- film of MgSiN2 (010) on ferroelectric orthorhombic ZrO2 (100): r2SCAN+rVV10 interface separation energy 3.28 J/m2, d_min (film–substrate) 1.66 Å, interface dipole potential -1.04 eV
- film of MgV2O6 (001) on GaF3 (01-12): r2SCAN+rVV10 interface separation energy 0.721 J/m2, d_min (film–substrate) 1.92 Å, interface dipole potential -1.83 eV
- film of HfRu (111) on Bi2Te3 (0001): r2SCAN+rVV10 (remark: this method failed a lab check: work of separation) interface separation energy 2.46 J/m2
- SrCuAs (10-10)/BaO2 (001) heterojunction: r2SCAN+rVV10 with HSE06 band edges hole barrier from SrCuAs into BaO2 2.84 eV, electron barrier from BaO2 into SrCuAs -0.489 eV